Simulation summary

| compound | symmetry | theory | result |
|---|---|---|---|
| MgNaK2Br5 | Cmc21, no. 36 | r2SCAN+rVV10 | Bader volume averaged over K sites 21.5 Å3; Bader volume averaged over Na sites 9.7 Å3; Bader volume averaged over Mg sites 6.3 Å3; Bader volume averaged over Br sites 41.6 Å3 |
| Ruddlesden-Popper Zr3Ba4S10 | I4/mmm, no. 139 | r2SCAN+rVV10 | Bader volume averaged over Ba sites 27.7 Å3; Bader volume averaged over Zr sites 11.9 Å3; Bader volume averaged over S sites 29.9 Å3 |